DFT-r2SCAN gives Y5Cd (P4/mmm, No. 123) a unit-cell parameter a of 3.625 Å, a cell parameter along the c axis of 14.18 Å, a density of 4.962 g cm⁻³, a mean distance to the closest neighbouring atom of 3.419 Å and a mean separation ⟨d⟩ between cadmium and its 8 closest neighbors of 3.242 Å.
DFT-r2SCAN gives the Na_Ca defect (next to 4 Au and 3 Pt) in Ca2PtAu (Amm2, No. 38) (1 in every 12 substituted) a unit-cell parameter a of 4.409 Å, a b lattice parameter of 3.973 Å, a cell parameter along the c axis of 10.84 Å, an average distance from the dopant site to its 7 nearest neighbors of 3.104 Å and a relative change in volume per atom of -0.624 %.
DFT-r2SCAN gives Sr2Pd4PAs3 (P-4m2, No. 115) a unit-cell parameter a of 4.417 Å and a cell parameter along the c axis of 10.02 Å.
DFT-HSE06 predicts that Nb substituting for Si in wadsleyite (Mg2SiO4) (Imma) (1 in 4) has a unit-cell parameter a of 5.786 Å, a b lattice parameter of 11.75 Å, a cell parameter along the c axis of 8.275 Å, an average distance from the dopant site to its 4 nearest neighbors of 1.916 Å and a relative change in volume per atom of 4.722 %.
DFT-PBEsol predicts that the Cd_Ag defect in Ti8Co3Ag (P4/mmm, No. 123) (1 in every 4 substituted) has a unit-cell parameter a of 2.943 Å, a cell parameter along the c axis of 20.16 Å, an average distance from the dopant site to its 12 nearest neighbors of 2.926 Å and a relative change in volume per atom of 0.480 %.
DFT-r2SCAN gives Hf4P3O (Cmmm, No. 65) a unit-cell parameter a of 7.182 Å, a b lattice parameter of 10.11 Å, a cell parameter along the c axis of 3.585 Å, a density of 10.50 g cm⁻³, a mean distance to the closest neighbouring atom of 2.456 Å and a mean separation ⟨d⟩ between hafnium and its 6 closest neighbors of 2.537 Å.
DFT-r2SCAN gives Bi substituting for Te (site 4 of 4) in Zn2SeTe (P3m1) (1 in 12) a unit-cell parameter a of 4.155 Å, a cell parameter along the c axis of 27.47 Å, an average distance from the dopant site to its 4 nearest neighbors of 2.639 Å and a relative change in volume per atom of 0.180 %.
DFT-PBEsol predicts that IrCo2 (P-6m2, No. 187) (remark: not the ground state) has a unit-cell parameter a of 2.607 Å, a cell parameter along the c axis of 12.12 Å, a density of 14.43 g cm⁻³, a mean distance to the closest neighbouring atom of 2.493 Å and a minimum nearest-neighbour distance of 2.431 Å.
r²SCAN+D3(BJ) predicts that the I_Te defect (site 2 of 3) in Mo4Se5Te3 (Pm, No. 6) (1 in every 6 substituted) has a unit-cell parameter a of 5.841 Å, a b lattice parameter of 3.387 Å, a cell parameter along the c axis of 13.55 Å, an average distance from the dopant site to its 3 nearest neighbors of 2.795 Å and a relative change in volume per atom of -0.177 %.
DFT-r2SCAN gives the Cu_Fe defect in WFePd6 (P4/mmm, No. 123) (1 in every 4 substituted) a unit-cell parameter a of 3.888 Å, a cell parameter along the c axis of 7.746 Å, an average distance from the dopant site to its 12 nearest neighbors of 2.777 Å and a relative change in volume per atom of -0.135 %.
DFT-r2SCAN gives FeCoNiAl (F-43m, No. 216) a unit-cell parameter a of 5.718 Å.
DFT-PBEsol predicts that FePtNi2 (I4/mmm) has a unit-cell parameter a of 3.639 Å, a cell parameter along the c axis of 7.219 Å, a density of 12.80 g cm⁻³, a mean distance to the closest neighbouring atom of 2.563 Å and a minimum nearest-neighbour distance of 2.563 Å.
DFT-r2SCAN gives Cu substituting for Nb in Sr2AlNbO6 (Fm-3m) (1 in 4) a unit-cell parameter a of 7.746 Å, an average distance from the dopant site to its 6 nearest neighbors of 1.907 Å and a relative change in volume per atom of -1.669 %.
DFT-r2SCAN predicts that the Se_Te defect (site 2 of 2) in RbScTe2 (R3m, No. 160) (1 in every 14 substituted) has a unit-cell parameter a of 4.300 Å, a cell parameter along the c axis of 25.51 Å, an average distance from the dopant site to its 3 nearest neighbors of 2.772 Å and a relative change in volume per atom of -1.368 %.
DFT-PBEsol gives C14 HfFe2 (P63/mmc, No. 194) a unit-cell parameter a of 4.861 Å and a cell parameter along the c axis of 7.922 Å. As measured, it has a = 4.978, c = 8.137 Å (MgZn2 type (C14)).
DFT-r2SCAN predicts that BeAg2SiTe4 (I-4, No. 82) has a unit-cell parameter a of 6.263 Å and a cell parameter along the c axis of 11.45 Å.
DFT-PBEsol predicts that Si substituting for Sb in Cs2SbSnH (P-1) (1 in 6) has a unit-cell parameter a of 4.480 Å, a b lattice parameter of 7.322 Å, a cell parameter along the c axis of 11.48 Å, an average distance from the dopant site to its 2 nearest neighbors of 2.671 Å and a relative change in volume per atom of -1.076 %.
DFT-PBEsol gives the Ag_Cu defect (site 1 of 2) in Cu3Si (Pmmn, No. 59) (1 in every 24 substituted) a unit-cell parameter a of 4.091 Å, a b lattice parameter of 5.158 Å, a cell parameter along the c axis of 4.453 Å, an average distance from the dopant site to its 12 nearest neighbors of 2.626 Å and a relative change in volume per atom of 1.800 %.
DFT-r2SCAN gives Tl substituting for In in La2Ir4InGa3 (P-4m2) (1 in 4) a unit-cell parameter a of 4.334 Å, a cell parameter along the c axis of 10.49 Å, an average distance from the dopant site to its 4 nearest neighbors of 2.675 Å and a relative change in volume per atom of 0.271 %.
DFT-PBEsol predicts that the Co_Fe defect (next to 12 Fe and 2 Si) in Fe2Si (P4/mmm, No. 123) (1 in every 16 substituted) has a unit-cell parameter a of 2.760 Å, a cell parameter along the c axis of 8.205 Å, an average distance from the dopant site to its 14 nearest neighbors of 2.557 Å and a relative change in volume per atom of -0.157 %.
DFT-r2SCAN predicts that the Pb_In defect in Au4InBi (Cmcm, No. 63) (25% Pb substitution) has a unit-cell parameter a of 3.840 Å, a b lattice parameter of 19.10 Å, an average distance from the dopant site to its 6 nearest neighbors of 3.001 Å and a relative change in volume per atom of 1.110 %.
DFT-r2SCAN gives Zn substituting for Cu (site 2 of 4) in PtCu3 (R-3m) (16.7% Zn) a unit-cell parameter a of 2.678 Å, a cell parameter along the c axis of 49.97 Å, an average distance from the dopant site to its 12 nearest neighbors of 2.621 Å and a relative change in volume per atom of 1.682 %.
DFT-HSE06 gives the Ti_Sn defect in chalcopyrite ZnSnAs2 (I-42d, No. 122) (25% Ti substitution) a unit-cell parameter a of 5.858 Å, a cell parameter along the c axis of 11.65 Å, an average distance from the dopant site to its 4 nearest neighbors of 2.483 Å and a relative change in volume per atom of -2.018 %.
DFT-PBEsol gives a (001) slab of Mg2Zr2Zn (thickness t ≈ 10 Å (ordered-cell indices)) a unit-cell parameter a of 3.128 Å, a mean distance to the closest neighbouring atom of 2.947 Å and a thickness d from the bottommost to the topmost atom of 7.906 Å.
DFT-r2SCAN gives ZnVO3 (Pnma, No. 62) a unit-cell parameter a of 5.085 Å, a b lattice parameter of 7.437 Å, a cell parameter along the c axis of 5.056 Å, a density of 5.708 g cm⁻³, a mean distance to the closest neighbouring atom of 1.912 Å and a minimum nearest-neighbour distance of 1.862 Å.
DFT-r2SCAN gives Ga7As4Sb3 (Cm, No. 8) a unit-cell parameter a of 29.65 Å, a b lattice parameter of 4.155 Å and a cell parameter along the c axis of 5.853 Å.
DFT-r2SCAN gives Ag substituting for In (site 2 of 2) in monoclinic InVO4 (C2/m) (1 in 4) a unit-cell parameter a of 10.31 Å, a b lattice parameter of 9.388 Å, a cell parameter along the c axis of 7.068 Å, an average distance from the dopant site to its 6 nearest neighbors of 2.168 Å and a relative change in volume per atom of -0.265 %.
DFT-r2SCAN gives TiSiC2 (P-4m2) a unit-cell parameter a of 3.190 Å and a cell parameter along the c axis of 4.616 Å.
DFT-r2SCAN gives a freestanding sheet of NbMoS3Se a unit-cell parameter a of 3.315 Å, a b lattice parameter of 5.741 Å and a thickness d from the bottommost to the topmost atom of 3.240 Å.
DFT-r2SCAN gives Si substituting for Ga in GaAl3Sb4 (P3m1) (1 in 4) a unit-cell parameter a of 4.362 Å, a cell parameter along the c axis of 14.28 Å, an average distance from the dopant site to its 4 nearest neighbors of 2.656 Å and a relative change in volume per atom of 0.077 %.
DFT-r2SCAN predicts that Si substituting for Al (site 3 of 7) in CuAl3 (P-3m1) (2.08% Si) has a unit-cell parameter a of 2.798 Å, a cell parameter along the c axis of 34.52 Å, an average distance from the dopant site to its 12 nearest neighbors of 2.801 Å and a relative change in volume per atom of -0.227 %.
DFT-HSE06 predicts that MgHgSe2 (P1, No. 1) has a unit-cell parameter a of 4.064 Å, a b lattice parameter of 6.706 Å and a cell parameter along the c axis of 8.152 Å.